{"compound": "aqueous reaction H3PO4 + Al(NH2)2(NH3)(NHAl(NH2)2(NH3)) → P(O)(OH)2(OAl(NH2)2(NH3)) + Al(NH2)3(NH3)", "system": "solutes in molecular (undissociated) form, 1 M in pure water, implicit solvation only", "method": "ωB97M-V/C-PCM//B3LYP-D4", "remark": "checked against only a few measurements", "reaction free energy at 25 °C [kJ/mol]": -138.7}
{"compound": "an As vacancy near the interface of HfO2 on GaAs(110)", "system": "5.0 Å into the GaAs from interface 1, the upper (110) face of GaAs against HfO2, at a site bonded to 4 Ga", "method": "HSE06", "remark": "one site in one model; the defect moves or rebonds away from this site", "total spin magnetization in charge state -2 [μB]": 1, "nearest Ga–Ga spacing across the vacancy for q = -2 [Å]": 2.46, "largest Hirshfeld-projected spin on any one atom, an Ga atom, charge state -2 [μB]": 0.17}
{"compound": "interfacial O vacancy in the GeO2/Ge(001) model 2", "system": "1.5 Å into the Ge from interface 1, total charge +1, reaction: Ge-H-Ge → Ge-Ge + H on a nearby anion", "method": "r²SCAN + transition-state theory with a kT/h prefactor", "remark": "one path at one site in one model; the products have a lower arrangement; not checked against measurements", "decadic logarithm of the ZPVE-corrected rate constant of the reverse reaction in s⁻¹ at 125 °C": -2.6, "decadic logarithm of the ZPVE-corrected rate constant of the reverse reaction in s⁻¹ at 400 °C": 4.0}
{"compound": "tantalum nitride", "space_group": "Fm-3m", "system": "self-supporting film (orientation (110), thickness 1.09 nm), 7-layer slab", "method": "RPBE on rescaled r²SCAN geometries", "N(E_F) [states/(eV atom)]": 0.442}
{"compound": "amorphous 2:1:2 indium-gallium-zinc oxide", "system": "O atom (bonded to 1 In and 3 Zn; to 2 In and 1 Zn without the defect; 2.48 Å from the defect) at an O vacancy with one H 3.5 Å away (charge -1; as H on metal; the missing O was bonded to 2 In and 1 Zn; the metals nearest to the vacant site are In at 1.6 Å, Zn at 1.7 Å, Zn at 1.8 Å, In at 3.6 Å and Zn at 4.0 Å)", "method": "r²SCAN", "remark": "such values missed their lab check; a learned potential made the glass; metals trap two of the electrons, and in HSE06 such forms are almost never as stable as charge +1", "oxygen-17 quadrupolar coupling C_Q [MHz]": 3.93, "EFG asymmetry parameter η": 0.40}
{"compound": "chlorinated (-111) facet of m-HfO2 carrying 9.2 Cl per square nanometre", "system": "reaction Hf* + 4 Cl* + 2 NH3(g) → Hf vacancy + HfCl2(NH2)2(g) + 2 HCl(g) at a top Hf atom (originally bonded to 4 O and 3 Cl), 1.31 nm^2 surface supercell", "method": "RPBE//r²SCAN+rVV10", "remark": "r2SCAN+rVV10 missed its lab check on which materials etch; includes the strain of a crowded layer; may include a rearrangement of the surface", "overall ΔE per removed atom [eV]": -0.56}
{"compound": "O vacancy with added 2 H near the interface of SiO2 on Si(001) (model 2)", "system": "z = 5.2 Å into amorphous SiO2, with z = 0 at interface 1", "method": "HSE06", "remark": "one site in one model; not checked against measurements", "binding energy (positive if bound) relative to 2 separate atoms of interstitial H 5.3 Å into the amorphous SiO2 (Fermi level at the VBM of Si) [eV]": 3.16, "binding energy (positive if bound) relative to 2 separate atoms of interstitial H 5.3 Å into the amorphous SiO2 (Fermi level at mid-gap of Si) [eV]": 4.29, "binding energy (positive if bound) relative to 2 separate atoms of interstitial H 5.3 Å into the amorphous SiO2 (Fermi level at the CBM of Si) [eV]": 4.55}
{"compound": "a-GeS2", "system": "reaction S-S + HCl → S-Cl + H-S of one molecule with one S-S bond, 3-bond average, typical sites", "method": "r²SCAN on r²SCAN+rVV10 geometries", "remark": "the same calculation in r2SCAN+rVV10 missed its lab check on reaction energies; a learned potential made the glass; many such bonds gave no path", "overall reaction energy from the free gas molecule and guest-free glass to the product (negative if downhill) [eV]": 0.75}
{"compound": "gaseous Cu(Me-amd)2⁻", "system": "singlet, rearranged, anion of: bis(N,N'-dimethylacetamidinato)copper", "method": "ωB97X-D3(BJ)", "Hirshfeld charge on Cu [e]": 0.33}
{"compound": "hexagonal gallium nitride", "system": "complex formed by an aluminum-on-gallium substitution and a nitrogen self-interstitial, charge +3, C3v symmetry, local vibrational mode: the highest of 6, mainly a stretch of N-N", "method": "r²SCAN", "fraction of the mode's kinetic energy localized on the defect's N atom": 0.51, "fraction of the mode's kinetic energy on one N atom 1.12 Å from the defect N atom": 0.49, "vibration angle of the defect's N atom with respect to the c-axis [degrees]": 0}
{"compound": "F-for-O substitution in amorphous In-Zn oxide with 5 In to every 1 Zn", "system": "fourfold O site in the pristine host, with Zn at 2.07 Å and In at 2.16, 2.19 and 2.33 Å", "method": "HISS", "remark": "a learned potential made the glass; not checked against measurements; one site in one model; includes a lasting rearrangement of the glass", "Fermi level, counted upwards from the conduction band minimum, at which the ion takes two electrons and parts into a neutral O vacancy and a distant ion (charge +1) [eV]": 1.23}
{"compound": "rearranged amorphous Si3N4 with NH2 and NH groups", "system": "one impact of a neutral 50 eV Ar atom, incident 55° off normal, on a line 1.34 Å from H 2.4 Å below the top and 1.36 Å from N 3.0 Å below the top, slab at 0 K, depth measured down from the highest host atom, negative above it", "method": "r²SCAN molecular dynamics", "remark": "one trajectory, not a mean; a learned potential made the glass", "substrate kinetic energy E_k at 0.8 fs [eV]": 0.00, "substrate kinetic energy E_k at 5 fs [eV]": 0.00, "substrate kinetic energy E_k at 9.2 fs [eV]": 0.00, "substrate kinetic energy E_k at 13.4 fs [eV]": 0.02, "substrate kinetic energy E_k at 17.6 fs [eV]": 0.17, "substrate kinetic energy E_k at 22 fs [eV]": 1.19}
{"compound": "amorphous In-Zn oxide (In:Zn = 1:1)", "system": "O atom (bonded to 1 In and 3 Zn at 1.89 to 2.21 Å), defect-free, quenched sample 5", "method": "r²SCAN with semicore states", "remark": "such values missed their lab check; a learned potential made the glass", "oxygen-17 quadrupolar coupling C_Q [MHz]": 2.37}
{"compound": "bare Ta(110)", "system": "ordered monolayer of the amine C18H39N (R-NH2 → RNH2*, R = octadecyl)", "method": "optB88-vdW on rev-vdW-DF2 geometries", "remark": "not checked against measurements; a small difference, which magnifies errors", "differential reaction energy per molecule from 3.72 to 4.35 molecules/nm² (negative = favorable) [eV]": -1.7, "differential reaction energy per molecule from 4.35 to 5.21 molecules/nm² (negative = favorable) [eV]": -3.3}
{"compound": "SiH4 on Si-terminated C54 TiSi2(111) with preadsorbed C6H6 (1.7 nm⁻²)", "system": "cell cross-section 1.82 nm^2", "method": "rev-vdW-DF2", "remark": "a pose with a barely broken bond is lower; an adsorbed state may be short-lived", "intra-adsorbate Si–H bond length [Å]": 1.49}
{"compound": "rhodium silicide", "space_group": "Pnma", "system": "osmium-on-rhodium substitution", "method": "optB86b-vdW on r²SCAN geometries", "remark": "not checked against measurements", "solution energy of Os relative to bulk Os and bulk Rh [eV]": 1.02}
{"compound": "P4mm PbZr0.5Ti0.5O3(001) ferroelectric capacitor with LaO-terminated LaNiO3(001) top and bottom electrodes in short circuit", "system": "17 cation planes thick, ending in (Zr,Ti)O2, ordered alloy, cubic perovskite LaNiO3 strained to fit the film, abrupt single-domain model, planes counted from the interface that the polarization points away from", "method": "r²SCAN+rVV10", "remark": "not checked against measurements; the electrode is strained by up to 5.1%", "average Bader charge of the cations in cation plane 1 [e]": 2.47, "average Bader charge of the cations in cation plane 2 [e]": 1.40, "average Bader charge of the cations in cation plane 3 [e]": 2.47, "average Bader charge of the cations in cation plane 4 [e]": 1.40, "average Bader charge of the cations in cation plane 5 [e]": 2.47, "average Bader charge of the cations in cation plane 6 [e]": 1.41}
{"compound": "solid In(tBu)3", "system": "crystalline molecular solid, P21/c symmetry, primitive-cell Z = 4", "method": "rev-vdW-DF2", "remark": "this method missed its lab check on differences between like compounds; melting and decomposition are ignored; this method overstates metal-organics' vapor pressures, on average over tenfold; a very soft mode may overstate the entropy and pressure; this functional's sublimation energies depend on the pseudopotentials", "log₁₀(P_sat/Pa) at 0 °C": -0.3, "log₁₀(P_sat/Pa) at 25 °C": 1.2, "log₁₀(P_sat/Pa) at 50 °C": 2.4, "log₁₀(P_sat/Pa) at 100 °C": 4.4, "temperature for a sublimation pressure of 1 Torr [K]": 317}
{"compound": "a-Zr2Al2O7", "system": "one H2 molecule, bottleneck of one cell, d(center–nearest atom) = 1.78 Å in the unperturbed host, guest–host d_min = 1.82 Å for H···O", "method": "rev-vdW-DF2 on r²SCAN+rVV10 geometries", "remark": "not checked against measurements; a learned potential made the glass; for the intact gas, which may also react with the glass; the gas only turns or shifts at the saddle", "activation energy for permeation, from the gas phase to the top of the easiest path through the glass [eV]": 2.29, "migration barrier from the lowest-energy site to the highest saddle point on the most favorable path through the glass [eV]": 2.18}
{"compound": "aqueous-phase Si–N bond cleavage by H2O in the silicon nitride model cluster SiF3-N(SiH3)2", "system": "+6 explicit H2O, pure H2O, associative", "method": "LC-ωPBE-D3(BJ)/SMD//B3LYP-D4", "remark": "this method missed its lab check; the vibrations don't confirm a saddle", "activation free energy from the separated reactants to the first transition state (Si–O bond formation) at 25 °C [kJ/mol]": 36.9}
{"compound": "amorphous Ga-Zn oxide (Ga:Zn = 5:1)", "system": "Ga atom (bonded to 4 O; 3.36 Å from the defect) at interstitial H (charge +1; as a hydroxyl; nearest metals Ga at 2.4 Å, Ga at 2.4 Å, Ga at 2.5 Å, Ga at 2.9 Å and Zn at 3.1 Å)", "method": "r²SCAN", "remark": "such values missed their lab check; a learned potential made the glass", "NQCC C_Q for Ga-71 [MHz]": 26.7, "EFG asymmetry parameter η": 0.28}
{"compound": "pyridine adsorbed on hydroxylated monoclinic ZrO2(001), with 7.5 bridging OH per nm²", "system": "non-dissociative adsorption, θ = 0.93 nm⁻²", "method": "ωB97M-V//r²SCAN+rVV10", "remark": "not checked against measurements", "adsorption energy (negative if bound) [eV]": -1.10}
{"compound": "amorphous 1:2:1 indium-gallium-zinc oxide", "system": "Ga atom (bonded to 5 O; 3.39 Å from the defect) at an O vacancy holding one H (charge -1; as H on metal; the missing O was bonded to 1 In and 2 Ga; nearest metals Ga at 1.7 Å, Ga at 2.1 Å, Ga at 2.5 Å, In at 3.2 Å and In at 3.4 Å)", "method": "LAK on r²SCAN geometries", "remark": "such values missed their lab check; a learned potential made the glass; metals trap two of the electrons, and in HSE06 such forms are almost never as stable as charge +1; includes a lasting rearrangement of the glass", "NQCC C_Q for Ga-71 [MHz]": -17.0}
{"compound": "2H-aluminum nitride", "system": "complex formed by a carbon-on-nitrogen substitution and a zirconium-on-aluminum substitution, charge -1, spin 1/2, about Cs symmetry, nucleus: C with 3 Al at 1.89 to 1.91 Å and 1 Zr at 2.14 Å, part of the defect, 2.14 Å from the atom with the most spin", "method": "HSE06", "remark": "rough, as it's sensitive to the k-mesh", "smallest-magnitude principal value of the ¹³C hyperfine tensor [MHz]": -4.75, "¹³C hyperfine tensor eigenvalue with the second-largest absolute value [MHz]": -8.71, "principal ¹³C hyperfine coupling constant of largest magnitude [MHz]": -10.5, "part of the ¹³C hyperfine constant a_iso due to core-electron spin polarization [MHz]": -0.20}